First-principles data

Q: What does HSE06 give for GeLiNbOs in No. 216?
A: The computed band gap is 0.88 eV.